Compound  System  Method  Remark  Result
tetragonal (P42/nmc) Hf0.5Zr0.5O2 with Eu on 12.5% of the cation sites and compensating vacancies on 3.12% of the O sites  stress-free, one quasi-random Hf14Zr14Eu4O62 cell  r²SCAN  the same calculation in r2SCAN+rVV10 missed its lab check; the tetragonal cell is distorted, and is tetragonal only on average; nearer to cubic than to tetragonal  mean static permittivity (at fixed strain) 33.4; lowest principal static permittivity (at fixed strain) 26.4; middle principal static permittivity (at fixed strain) 32.3; highest principal static permittivity (at fixed strain) 41.6
K/Ta co-substituted Sr4Ti3O10 (Ruddlesden-Popper phase, 2 K replacing Sr and 2 Ta replacing Ti in 2 f.u.)  lowest arrangement found, stress-free, space group C2, the ideal Ruddlesden-Popper cell's axes a ≤ b, single domain at 0 K and fixed strain  r2SCAN+rVV10 with PBEsol's Born charges and ε∞  this method missed its lab check; the Ruddlesden-Popper cell can't hold tilts that may lower it; the cell is polar, so this may be a frozen ferroelectric's response  mean static permittivity 83.1; static permittivity along a 115; static permittivity along b 115; static permittivity along c 19.8
S-doped rutile TiO2 (1 S replacing O in 16 formula units)  stress-free, space group Fmm2, the ideal rutile cell's axes a ≤ b, single domain at 0 K and fixed strain  r2SCAN+rVV10 with PBEsol's Born charges and ε∞  this method missed its lab check; the rutile cell can't hold a distortion that may lower it; the cell is polar, so this may be a frozen ferroelectric's response; undoped rutile TiO2 comes out much too soft  mean static permittivity 265; static permittivity along a 218; static permittivity along b 218; static permittivity along c 361
TiO2 (anatase, 16 f.u. cell, 1 C in place of Ti)  stress-free, space group P1, the ideal anatase cell's axes a ≤ b, single domain at 0 K and fixed strain  r2SCAN+rVV10 with PBEsol's Born charges and ε∞  this method missed its lab check; the cell is polar, so this may be a frozen ferroelectric's response  mean static permittivity 40.5; static permittivity along a 46.4; static permittivity along b 50.7; static permittivity along c 24.5
monoclinic Hf0.5Zr0.5O2 of space group P21/c doped with Ga (3.12% of cation sites) and Sc (3.12% of cation sites), compensated by vacancies on 1.56% of O sites  stress-free, one quasi-random Hf15Zr15GaScO63 cell  HSE06  -  mean static permittivity (at fixed strain) 18.4; lowest principal static permittivity (at fixed strain) 16.0; middle principal static permittivity (at fixed strain) 19.1; highest principal static permittivity (at fixed strain) 20.1
polar o-Hf0.5Zr0.5O2 co-doped with cation-site Y (6.25%) and anion-site H (3.12%)  stress-free, one quasi-random Hf15Zr15Y2O62H2 cell  LDA  -  mean static permittivity (at fixed strain) 22.6; static permittivity along the long axis a (at fixed strain) 19.7; static permittivity along b (at fixed strain) 24.2; static permittivity along the polar axis c (at fixed strain) 23.9
CaTiO3 (perovskite, 8 f.u.) with 1 Zn-for-Ti and 2 Ta-for-Ti substitutions  lowest arrangement found, stress-free, space group P1, pseudocubic axes a ≤ b ≤ c, single domain at 0 K and fixed strain  r2SCAN+rVV10 with PBEsol's Born charges and ε∞  this method missed its lab check; the cell is polar, so this may be a frozen ferroelectric's response; r2SCAN+rVV10 overestimates undoped CaTiO3's permittivity  mean static permittivity 123; static permittivity along a 139; static permittivity along b 172; static permittivity along c 58.5
yttrium-doped Hf0.75Zr0.25O2 in the polar Pca2_1 phase, Y on 12.5% of cation sites with compensating V_O on 3.12% of O sites  stress-free, one quasi-random Hf21Zr7Y4O62 cell  PBEsol  -  mean static permittivity (at fixed strain) 24.5; static permittivity along the long axis a (at fixed strain) 21.0; static permittivity along b (at fixed strain) 24.8; static permittivity along the polar axis c (at fixed strain) 27.8